Calculated properties

Q: What does PBEsol on HSE06 geometries give for vanadium (V, which isn't a vacancy) on Al's site in α-Al2O3 [R-3c] (charge 0, spin 1, about C3 symmetry, nucleus: Al with 6 O at 1.85 to 1.97 Å, 3.52 Å from the atom with the most spin, mean of 6 alike)?
A: The ²⁷Al CQ is 2.14 MHz and the integrated spin magnetization in the atom's Voronoi volume is 0.002 electrons.

Q: What does LAK on r²SCAN geometries give for an O atom (bonded to 2 In, 1 Ga and 1 Zn; 3.23 Å from the defect) at interstitial H (charge -1; as H on metal; nearest metals In at 1.8 Å, In at 1.9 Å, Zn at 2.8 Å, Ga at 2.9 Å and Zn at 3.2 Å) in amorphous multicomponent oxide with In, Ga and Zn cations in a mole ratio of 5:1:3 (remark: such values missed their lab check; a learned potential made the glass; usually not the lowest form at this charge)?
A: The ¹⁷O quadrupole coupling constant (C_Q) is 2.23 MHz.

Q: What does RPBE on r²SCAN+rVV10 geometries give for a shorted capacitor of polar (Pca21) ZrO2 (001) between W(110) electrodes (8 cation planes thick, bcc W strained to fit the film, abrupt single-domain model, polarization counted from cubic fluorite, with 1/2 N added for each outermost cation at its top interface, at the top electrode) (remark: the same calculation in r2SCAN+rVV10 missed its lab check; includes any change in the interface's bonding)?
A: The Φn(P away from electrode) − Φn(P toward electrode) is -0.01 eV.

Task: estimate the DD-PBE0 on HSE06 geometries result for the point defect Cd_{In} in bixbyite In₂O₃ [Ia3̄, #206] (charge +1, spin 1, on the In site with 6 O at a mean 2.19 Å, about C2 symmetry, nucleus: In with 6 O at 2.13 to 2.22 Å, 4.33 Å from the atom with the most spin, mean of 2 alike) (remark: a lower, rearranged state exists; the isotropic part lacks core polarization).
Answer: indium-115 isotropic HFC constant -24.0 MHz and anisotropic ¹¹⁵In hyperfine interaction constant b (A∥ = a + 2b) 0.57 MHz

Q: What does r2SCAN meta-GGA give for Sb-on-Si substitution at the tetragonal-MoSi₂(110)/Ru(0001) coincidence interface (area per solute 1.24 nm², surface cell ratio 7:19, relative rotation 4.2°, residual Ru strain 1.6% / 1.3%) (remark: not checked against measurements; an idealized interface, with no sites tried inside the Ru; the conductor would break within itself first)?
A: The segregation energy to the Ru free surface created by fracture, relative to a substitutional solute in bulk MoSi₂ (negative if bound) is -3.08 eV.

Task: estimate the HSE06 on r²SCAN+rVV10 geometries result for monoclinic (P21/c) Hf0.25Zr0.75O2 with Gd on 12.5% of the cation sites and compensating vacancies on 3.12% of the O sites (stress-free, one quasi-random Zr21Hf7Gd4O62 cell) (remark: not checked against measurements; the polar phase is strongly distorted; a more distorted form of the stress-free polar phase is lower; 4f levels left out).
Answer: highest occupied level relative to that of the polar Pca2_1 phase, aligned at the anions -0.12 eV and E_CBM − E_CBM(polar Pca21 phase), aligned at the anions -0.16 eV

Task: estimate the HSE06-D3(BJ)//r²SCAN+rVV10 result for the reaction B-O-H* + InMe3 → B-O-InMe2* + CH4 (next cycle's ligand exchange; following O-H* + BCl3 → O-BCl2* + HCl and then O-BCl2* + H2O → O-BCl(OH)* + HCl and then O-BCl(OH)* + H2O → O-B(OH)2* + HCl; the grafted B is bonded to one O of the surface) on (101)-oriented alpha-cristobalite SiO₂ with a silanol number of 4.9 OH/nm2 (all single silanols) (slab area 1.63 nm² per cell) (remark: not checked against measurements; other bonds change too).
Answer: net energy change from isolated reactants to isolated products -1.60 eV, ΔE_rxn from separated reactants to products still adsorbed on the surface -1.69 eV and desorption energy of the gas-phase product 0.10 eV

Q: What does PBEsol on r²SCAN+rVV10 geometries give for a polar o-phase (Pca21) ZrO₂ (001) film with 6 layers of metal ions and vacuum on both sides (polarization along the c axis, 1×2 cell, 2 added OH⁻ ions on the positive face and 2 added H⁺ ions on the negative face, 1 Y_Zr with 1 H_i in the 53 Å² cell, dopants in the outer cation layer of the negative polar surface) (remark: the same calculation in r2SCAN+rVV10 missed its lab check)?
A: The yttrium segregation energy with respect to the slab center (negative values favor segregation) is -1.230 eV per Y.

Q: What does r2SCAN meta-GGA give for the Sr_{La}–Hᵢ pair in hexagonal La₂O₃ (in the q = 0 charge state)?
A: The q_Bader(La) for one atom 3.8 Å from the defect center is 2.08 e, the q_Bader(La) for one atom 4.6 Å from the defect center is 2.09 e and the q_Bader(O) for one atom 5.5 Å from the defect center is -1.36 e.

Task: estimate the one-shot HSE06 on r²SCAN+rVV10 orbitals and geometries result for a free-standing (101) film of 6 cation layers cut from anatase (I41/amd) TiO2 (2×1 cell, bare, doped with 1 Ce for Ti per 39 Å² cell, dopants in the outermost cation layer) (remark: not checked against measurements; the k-mesh can miss a band edge).
Answer: E_vac − E_VBM at the surface closest to the dopants 6.90 eV and ionisation energy of the far face 8.38 eV

Q: What does r²SCAN on HSE06 geometries give for the N_{O}–Y_{Zr} pair in monoclinic ZrO₂ [P2₁/c, #14] (charge +3, spin 1/2, on the O site with 3 Zr at a mean 2.09 Å, about C1 symmetry, nucleus: O with 4 Zr at 2.13 to 2.27 Å, 2.56 Å from the atom with the most spin)?
A: The ¹⁷O quadrupole coupling constant is -1.08 MHz and the integrated spin magnetization in the atom's Voronoi volume is 0.020 electrons.

Task: estimate the TASK result for interstitial H near the interface of SiO2 on Si0.75Ge0.25(110) strained to Si (9.4 Å into the Si0.75Ge0.25 from interface 2, bonded to 1 Ge + 1 Si at charge +1, bonded to 1 Si at charge -1) (remark: one site in one model; a metastable level in HSE06; includes a wider rearrangement of the stack; the same calculation in HSE06 missed its lab check).
Answer: thermodynamic charge-state transition energy (+1/0) from the valence band top of Si₀.₇₅Ge₀.₂₅ 0.50 eV

Task: estimate the HSE06 hybrid DFT result for the Pt_{Si}–Oᵢ pair in c-Si (net spin moment: 1 μB for charge +1, 0 μB for charge 0) (remark: such energies were too low in their lab check).
Answer: vertical emission energy for radiative electron capture at charge state +1 0.93 eV and vertical hole photoionization energy of the defect in charge state +1 0.21 eV

Task: estimate the PBEsol on r²SCAN geometries result for the point defect Cr_{Mo} in orthorhombic Mo₂C [Pbcn, #60] (rich limits from the elemental reference phases or the onset of spontaneous vacancy formation, neglecting secondary compound phases) (remark: not checked against measurements).
Answer: Cr impurity formation energy in the Mo-rich limit, referenced to bulk Cr 0.37 eV and Cr impurity formation energy in the C-rich limit, referenced to bulk Cr 0.07 eV

Q: What does HISS give for Ge on Hf's site in HfZrO4 [Pc] (net spin 0 μB at charge 0 and 1 μB at charge -1) (remark: one charge is never the lowest (negative U); from an extrapolated curve; such values missed their lab check)?
A: The Franck–Condon relaxation energy in charge state -1 after a vertical transition from charge state 0 is 2.18 eV.

Q: What does r²SCAN with half a core hole give for an O atom (of a hydroxyl; neighbours Zn at 2.01 Å (which has 4 O), In at 2.21 Å (6 O), In at 2.22 Å (6 O); H at 0.984 Å; 0.98 Å from the defect) at interstitial H (charge +1; as a hydroxyl; nearest metals Zn at 2.4 Å, Ga at 2.5 Å, In at 2.7 Å, In at 2.7 Å and In at 3.0 Å) in amorphous multicomponent oxide with In, Ga and Zn cations in a mole ratio of 5:1:6 (remark: such values missed their lab check; a learned potential made the glass; includes a lasting rearrangement of the glass)?
A: The ΔE_onset (O K-edge XAS, relative to the same atom without the defect) is 1.66 eV and the O K-edge NEXAFS centroid shift referenced to the same atom without the defect is 1.42 eV.

Task: estimate the r²SCAN on HSE06 geometries result for O on N's site next to Si on B's site in BN [F-43m] (charge +1, spin 1/2, about Cs symmetry, nucleus: B with 4 N at 1.55 to 1.57 Å, 2.39 Å from the atom with the most spin, mean of 2 alike) (remark: this charge is never the stable one).
Answer: integrated spin magnetization in the atom's Voronoi volume 0.021 electrons

Q: What does HSE06 hybrid DFT give for Pd on C's site in C [Fd-3m] (net spin 2 μB at charge 0 and 3 μB at charge -1) (remark: the spin is unsure)?
A: The (0/1-) thermodynamic transition level above the valence band edge is 3.46 eV and the (0/1-) thermodynamic transition level below the conduction band edge is 1.84 eV.

Q: What does RPBE//rev-vdW-DF2 give for the reaction Al(CH3)3* → Al(CH3)2* + CH3* on Al/Ni-terminated NiAl(110) precovered with 1.2 dmap per nm² (1.64 nm² cell, dmap: 1-dimethylamino-2-propoxide) (remark: counts from the reactant's rearranged layer; the top may be too high, as its layer is in a higher form than the reactant's; the search may have missed a lower arrangement of the layer; it binds differently on the clean surface; the clean surface's cell may differ in width)?
A: The ΔEa,app (covered − clean), with gas-phase reference states is 0.54 eV.

Task: estimate the result of a mean-field microkinetic model on r²SCAN+rVV10//rev-vdW-DF2 (worse than guessing on published processes) for thermal ALD of W on W(110) from W(C6H6)2, then N2H4 (doses: 10 Pa for 2 s then 100 Pa for 10 s, with 5 s purges) (remark: this model missed its lab check; the model has no sink for the precursor's carbon, so any that stays limits growth; saturation is unsure, as dense layers rebuild the surface; no growth of W, with solid C favoured; that may be false, as this functional puts deposition too far uphill).
Answer: net growth per cycle (GPC) of W at 200 °C 0.00 atoms/nm²

Q: What does CCSD(T)//ωB97X-D3(BJ) (ωB97X-V for some structures) give for the protolytic elimination of HCl from WHCl₄ + H₂ to form WH₂Cl₃ in the gas phase (remark: the same calculation in ωB97M-V missed its lab check on activation energies; strong spin-orbit coupling is left out; its basis overbinds saddles with such heavy atoms, so the barrier is probably too low)?
A: The enthalpic barrier at 298 K from infinitely separated reactants along the doublet reaction path is 85.6 kJ mol⁻¹.

Q: What does HSE06 on r²SCAN geometries give for an O atom (bonded to 4 In; 3.01 Å from the defect) (the lower in coupling of 2 such) at an O vacancy with one H 2.9 Å away (charge -1; as H on metal; the missing O was bonded to 3 In and 1 Zn; the metals nearest to the vacant site are In at 1.9 Å, In at 2.1 Å, Zn at 2.2 Å, In at 2.2 Å and In at 3.6 Å) in amorphous multicomponent oxide with In, Ga and Zn cations in a mole ratio of 4:1:1 (remark: such values missed their lab check; a learned potential made the glass; it may ionize in a larger cell; metals trap two of the electrons, and in HSE06 such forms are almost never as stable as charge +1)?
A: The ¹⁷O quadrupole coupling constant (C_Q) is 1.65 MHz.

Task: estimate the LAK on r²SCAN geometries result for an In atom (bonded to 6 O; 3.59 Å from the defect) at interstitial H (charge -1; as H on metal; nearest metals In at 1.9 Å, In at 1.9 Å, In at 3.2 Å, In at 3.2 Å and In at 3.5 Å) in a-InZnO (In:Zn = 5:1) (remark: such values missed their lab check, which had only other elements; a learned potential made the glass; usually not the lowest form at this charge; includes a lasting rearrangement of the glass).
Answer: ¹¹⁵In nuclear quadrupole coupling constant (C_Q) -257 MHz

Task: estimate the rev-vdW-DF2//r²SCAN+rVV10 result for the reaction CoCl2* + NH3(g) → CoCl2(NH3)* at a top Co atom (originally bonded to 5 O) on clean CoO(100) slab (1.42 nm^2 surface supercell) (remark: not checked against measurements; its electronic state is in doubt).
Answer: ΔE_uptake of the ligand -0.74 eV